First-principles data

When interstitial H in loosely packed, low-density amorphous InGaZnO4 (5.24 g/cm³) (168-atom sample no. 2) is calculated with HISS + transition-state theory with r2SCAN prefactors (remark: a learned potential made the glass; the activation energy is too high, to judge by measurements), the log10 of the defect's diffusivity in cm²/s (at 400 °C, Fermi level at the conduction band minimum, with trapping at charge -1) is -10.2.

We ran DFT-r2SCAN on Ru at the Σ3 (112)[1-10] symmetric tilt grain boundary in fcc Ir (most stable site, one solute atom per 0.72 nm²) and found that its shortest Ru-Ir distance from the solute is 2.65 Å, its Bader charge of the Ru solute is 0.37 e and its Voronoi volume of the Ru solute is 13.9 Å³.

We ran rev-vdW-DF2 on CH3CH2OH* → CH2CH2OH* + H* on Mo(110) precovered with 2.7 CH2CHCH2/nm² (1.12 nm² cell) (remark: this method missed its lab check on clean surfaces' barriers; any barrier to entering the layer is left out) and found that its energy of the transition state relative to the gas-phase reactant is 0.02 eV.

We ran transition-state theory on RPBE with r2SCAN+rVV10's prefactor on a single Mn adatom at a close-packed step of Au(100) (remark: the same calculation in r2SCAN+rVV10 missed its lab check on barriers) and found that its rate per path of hopping on the terrace (25 °C) is 1.9 s⁻¹, its rate per path of hopping on the terrace (100 °C) is 580 s⁻¹, its rate per path of hopping on the terrace (250 °C) is 390000 s⁻¹ and its rate per path of hopping on the terrace (400 °C) is 1.5e+07 s⁻¹.

We ran r2SCAN+rVV10 on the band of the rock of CH3 bonded to C (mixed with the twist of CH2 bonded to C and Zn; 2 modes per cell) at the reacting site after the step Hf-O-H* + ZnEt2 → Hf-O-ZnEt* + C2H6 (earlier: HfCl4 binds at O-H and loses Cl as HCl, then H2O replaces the grafted group's Cl with OH, releasing HCl (three times)) on hydroxylated α-cristobalite SiO2(101) (single silanols, 4.9 OH/nm²) (1.6 nm² cell) (remark: such values missed their lab check in r2SCAN+rVV10; the product may have lower forms) and found that its harmonic wavenumber (intensity-weighted mean) is 948 cm-1 and its harmonic wavenumber with D in place of H is 696 cm-1.

When a complex of oxygen-site nitrogen and magnesium-site sodium (N_O–Na_Mg) in periclase (magnesia) (charge 0, spin 1, about C2v symmetry, nucleus: Mg with 5 O at 1.99 to 2.09 Å and 1 N at 2.19 Å, 2.19 Å from the atom with the most spin) is calculated with DFT-HSE06 (remark: the isotropic part lacks core polarization), the isotropic ²⁵Mg hyperfine coupling a is 0.63 MHz and the axial ²⁵Mg hyperfine coupling b (A∥ = a + 2b) is -0.95 MHz.

We ran harmonic transition-state theory on RPBE//rev-vdW-DF2 on the reaction Ni(iPr-amd)2* → Ni(CH3CH(CH2)NC(CH3)NCH(CH3)CH3)(iPr-amd)* + H* on Al/Ni-terminated NiAl(110) precovered with 2.4 CH3 per nm² (1.64 nm² cell, iPr-amd: N,N'-diisopropylacetamidinate) (remark: DFT didn't follow the whole path; may be too fast, as any rise to the separated fragments isn't counted; the reactant is unbound in this method, so this means little) and found that its log10 of the forward rate constant in s⁻¹ (200 °C) is 2.9, its log10 of the forward rate constant in s⁻¹ (300 °C) is 4.7 and its log10 of the forward rate constant in s⁻¹ (400 °C) is 6.1.

We ran DFT-HSE06 on a complex of antisite nitrogen on the oxygen sublattice and antisite nitrogen on the oxygen sublattice (N_O–N_O) in sinoite (disilicon dinitride oxide) (charge +1, spin 1/2, about Cs symmetry, nucleus: N with 1 N at 1.37 Å and 2 Si at 1.84 Å, part of the defect and with the most spin) and found that its principal ¹⁴N hyperfine value (smallest in size) is -3.85 MHz, its principal ¹⁴N hyperfine value (middle in size) is -4.33 MHz, its principal ¹⁴N hyperfine value (largest in size) is 76.3 MHz and its core-polarization part of the isotropic ¹⁴N hyperfine coupling is -26.6 MHz.

We ran r2SCAN+rVV10 on r2SCAN geometries on one impact of a neutral 50 eV Ar atom on monolayer of MoS2 (incident at 55° from the normal, on a line that passes 1.18 Å from S at the top and 1.53 Å from S at the top, slab at 0 K, at the moment of the greatest force on the projectile) (remark: not checked against measurements; one trajectory, not a mean) and found that its potential energy (relative to the slab at rest and the projectile far away) is 10.99 eV.

When the band of the Hf-O stretch of OH bonded to Hf (one mode per cell) at the reacting site after the step O-H* + O-Hf(OH)3* → (O)2Hf(OH)2* + H2O (earlier: HfCl4 binds at O-H and loses Cl as HCl, then H2O replaces the grafted group's Cl with OH, releasing HCl (three times)) on hydroxylated α-Al2O3(0001) surface with 15.3 bridging OH groups per nm² (1.4 nm² cell) is calculated with r2SCAN+rVV10 (remark: not checked against measurements; the product may have lower forms), the infrared intensity (per cell, field normal to the surface) is 47 km/mol.

When a Zn atom (neighbours O at 1.95, 1.98 and 2.04 Å; H at 1.67 Å; nearest metal Zn at 2.71 Å; 1.67 Å from the defect) at an O vacancy holding one H (charge -1; as H on metal; the missing O was bonded to 4 Zn; nearest metals Zn at 1.6 Å, Zn at 1.6 Å, Zn at 1.8 Å, Zn at 2.1 Å and Zn at 3.3 Å) in amorphous In-Zn-O with In:Zn = 1:2 is calculated with r2SCAN ΔSCF (remark: not checked against measurements; a learned potential made the glass; it may ionize in a larger cell; metals trap two of the electrons, and in HSE06 such forms are almost never as stable as charge +1; without the cell's charged background, about 0.2 eV higher per unit of positive charge), the core-level Zn 2p binding-energy shift (relative to its element's mean in the defect-free film) is 0.05 eV.

When gaseous CoO(OH)2 (name: dihydroxooxocobalt) is calculated with binary-encounter-Bethe (BEB) theory on Hartree-Fock orbitals with an ωB97M-V threshold (remark: not checked against measurements; its ionization threshold is unsure; Hartree-Fock's electronic state differs from DFT's, so it's rougher), the total electron-impact ionization cross section at 12 eV is 0.0241 Å².

When a C atom (in C4H10NSi; bonded to 2 H, N and C; one of 2 alike) of reacted SiH3(NEt2) (split into C4H10NSi (on Rh) and 3 × H (on Rh)) on adsorbate-free Rh (111) facet (coverage 1.01 per nm²) is calculated with r2SCAN ΔSCF on r2SCAN+rVV10 geometries (remark: its lab check passed, but had no case like this; other products may be lower; the hole is probably overscreened in this small cell), the core-level C 1s binding energy (from the Fermi level, calibrated to one measured line) is 285.64 eV.

When β-Si3N4(10-10) terminated by 4.5 NH2 and 4.5 NH per nm², after substitution of 1.5 NH2 per nm² by Br (1.32 nm² cell) is calculated with RPBE//r2SCAN+rVV10, the shift of the vacuum level from the unmodified surface (against the potential deep in the slab) is 0.66 eV.

When the gas-phase ligand-exchange reaction WOF4 + Ga(CH3)3 → WO(CH3)F3 + Ga(CH3)2F is calculated with PW6B95-D3(BJ)//ωB97X-D3(BJ) (remark: not checked against measurements; a lower saddle may exist), the activation enthalpy at 298 K (from separated reactants, singlet path) is 6.9 kJ/mol.

We ran HSE06 on r2SCAN geometries on heavily S-doped In2O3 (Ia-3) with 2.08% substitution on the O sublattice (9.5×10²⁰ cm⁻³) (periodic array of neutral dopants, at the undoped r2SCAN lattice, no spin-orbit coupling) (remark: not checked against measurements) and found that its shift on doping of the lowest level into which the valence band edge splits is -0.079 eV, its spectral weight of the lowest level into which the valence band edge splits is 20 %, its shift on doping of the second-lowest level into which the valence band edge splits is -0.006 eV and its spectral weight of the second-lowest level into which the valence band edge splits is 67 %.

We ran RPBE//r2SCAN+rVV10 on the etch step (*C)3SiH + Cl(g) → (*C)3Si• + HCl(g) (Cl• taking H) on H-covered 4H-SiC(0001) with one adatom bound to each topmost Si (0.98 nm² cell) (remark: not checked against measurements; on the hexagonally stacked one of this polytype's two terraces; without the halogen atom's spin-orbit coupling) and found that its reaction energy (from the separated reactants to the separated products) is -0.76 eV.

When a C atom (bonded to 3 C and Ru) of intact adsorbed Ru(EtCp)2 on adsorbate-free W (110) facet (coverage 0.88 per nm²) is calculated with r2SCAN on r2SCAN+rVV10 geometries (remark: partly dissociated, with a bond stretched by over 18%), the Bader charge of C (ground state) is -0.10 e.

We ran PBEsol ΔSCF on HSE06 geometries on an O atom (bonded to 2 Al at 1.94 to 1.96 Å and 2 Ga at 2.01 to 2.07 Å; 4.4 Å from the defect's centre; 0.8 Å into the amorphous Al2O3 from the interface at the Ga face (0001) of GaN) at an N vacancy with added 2 F (charge +1; 1.1 Å into the GaN from the interface at the Ga face (0001) of GaN) in a stack of GaN(0001)–Al2O3 interface structure (remark: atoms' shifts narrowly missed their lab check; one small model of the interface; the glass has partly ordered; includes a wider rearrangement of the stack) and found that its core-level O 1s binding-energy shift (relative to the same atom without the defect) is 0.47 eV, its initial-state part of the O 1s shift (relative to the same atom without the defect) is 0.73 eV and its final-state (screening) part of the O 1s shift (relative to the same atom without the defect) is -0.26 eV.

When a complex of hafnium-site aluminum and hafnium-site lanthanum (Al_Hf–La_Hf) in HfZrO4 (hafnium zirconate) (Pc) (polar orthorhombic phase, Hf and Zr in alternate (001) planes, charge -1, spin 1/2, about C1 symmetry, nucleus: O with 1 Al at 2.00 Å, 1 Hf at 2.08 Å, 1 O at 2.20 Å and 1 Zr at 2.22 Å, 2.2 Å from the atom with the most spin) is calculated with DD-PBE0 on HSE06 geometries (remark: this charge is never the stable one), the isotropic ¹⁷O hyperfine coupling a is -65.4 MHz, the axial ¹⁷O hyperfine coupling b (A∥ = a + 2b) is -58.4 MHz, the quadrupole coupling eQVzz/h of ¹⁷O is -4.83 MHz and the net spin on the atom (in its Voronoi cell) is 0.358 electrons.

We ran DD-r2SCAN on germanium-site copper (Cu_Ge) in argutite (germanium oxide) (net spin 4 μB at charge +1 and 3 μB at charge 0) (remark: from an extrapolated curve; such values missed their lab check) and found that its relaxation energy (charge +1, from the geometry of charge 0) is 1.19 eV and its Huang Rhys factor (charge +1, from the geometry of charge 0) is 27.

When gaseous SeMe(OtBu) (name: (tert-butoxo)(methyl)selenium) is calculated with ωB97X-D3(BJ), the Se-C distance (center to ligand) is 1.928 Å, the Se-O distance is 1.793 Å and the C-Se-O angle is 98 degrees.

When the ligand transfer F* + SiI4 → I* + SiFI3, which hands I to a top Zn atom (originally bonded to 4 F and 1 O) on fluorinated wurtzite ZnO(10-10), with 11.9 F per nm² (1.34 nm² cell) is calculated with RPBE//r2SCAN+rVV10 (remark: not checked against measurements; the surface is metastable, as it has a lower form), the adsorption energy before reaction (negative if bound) is 0.58 eV, the reaction energy (from the separated reactants to the separated products) is -1.08 eV, the reaction energy (from the separated reactants to the adsorbed products, before desorption) is -0.54 eV and the desorption energy of the gaseous product is -0.54 eV.

When an In atom (bonded to 5 O; 3.91 Å from the defect) at an O vacancy with one H 4.4 Å away (charge +1; as H on metal; the missing O was bonded to 1 In and 2 Ga; the metals nearest to the vacant site are Ga at 2.1 Å, Ga at 2.5 Å, In at 2.7 Å, In at 3.1 Å and Ga at 3.2 Å) in amorphous In-Ga-O with In:Ga = 2:1 is calculated with LAK on r2SCAN geometries (remark: such values missed their lab check, which had only other elements; a learned potential made the glass), the quadrupole coupling C_Q of ¹¹⁵In is 210 MHz.

When AlH3(N(CH3)3) adsorbed on Al-terminated Al3Ta(110) precovered with 17.2 Al per nm² (1.4 nm² cell) is calculated with rev-vdW-DF2 (remark: this method missed its lab check on clean surfaces), the adsorption energy (negative if bound) is -0.79 eV and the change in adsorption energy from the clean surface (positive if weaker) is 0.81 eV.

We ran RPBE//rev-vdW-DF2 on the reaction C2H2* → CHC* + H* on Si-terminated ZrSi2(021) (axes c < a < b) (remark: not checked against measurements) and found that its reaction energy (each species adsorbed separately) is 0.35 eV.

When a Co atom (bonded to 5 C and Co; one of 2 alike) of intact adsorbed dicobalt hexacarbonyl tert-butylacetylene on hydroxylated (-111) face of monoclinic-phase ZrO2 bearing 4.5 bridging OH groups per square nanometer (coverage 0.75 per nm²) is calculated with r2SCAN ΔSCF on r2SCAN+rVV10 geometries (remark: its lab check passed, but had no case like this; its calibration, in a metal, may not carry over; at best metastable, as a reacted form is lower; less sure, as electrons probably drifted into a level that the hole pulls down; less sure for a transition metal in a compound), the core-level Co 2p3/2 binding energy (from the vacuum level of the adsorbate-free surface, calibrated to one measured line) is 786.22 eV.

We ran HSE06+D3(BJ)//r2SCAN+rVV10 on Pt_4 on hydroxylated m-HfO2(-111) (2.3 terminal and 2.3 bridging OH groups per nm²) (lowest form found, unreacted with the surface) (remark: the same calculation in r2SCAN+rVV10 missed its lab check; rests on an intact structure that is metastable against reacting with the surface) and found that its energy to split into adsorbed clusters of 2 and 2 atoms is 2.96 eV.

When defective anatase TiO2 (12 f.u. cell, 4 Ti → P, 1 Ti vacancy) (lowest arrangement found, stress-free, space group P1) is calculated with r2SCAN+rVV10 (remark: not checked against measurements; the anatase cell is partly reconstructed), the effective coordination number of P is 4, the largest displacement of P from its ideal site is 0.96 Å and the largest displacement of O from its ideal site is 1.81 Å.

When interstitial Ta in 2H-MoTe2 (P63/mmc) (in the growth that favours it most, with chemical potentials relative to the elements of -0.56 eV for Ta) is calculated with r2SCAN+rVV10 with HSE06 band edges (remark: a lower state may be missing; not checked against measurements), the formation energy with Fermi level at valence band top (charge +2) is 2.02 eV and the formation energy with Fermi level at valence band top (charge -1) is 3.25 eV.

We ran r2SCAN+rVV10 on tetragonal P42/nmc ZrO2 with Sc substituting 6.25% of the cation sites and H substituting 3.12% of the anion sites (stress-free, one quasi-random Zr30Sc2O62H2 cell) and found that its mean Bader charge of Sc is 2.11 e, its mean Bader charge of Zr is 2.69 e, its mean Bader charge of O is -1.35 e and its mean Bader charge of H is -0.63 e.

When a C atom (bonded to 3 H and C; one of 2 alike) of intact adsorbed AlMe2(OiPr) on clean Ge(100)-p(2×2) surface with asymmetric dimers (coverage 0.78 per nm²) is calculated with r2SCAN ΔSCF on r2SCAN+rVV10 geometries (remark: its lab check passed, but had no case like this), the core-level C 1s binding energy (from the vacuum level of the adsorbate-free surface, calibrated to one measured line) is 289.46 eV.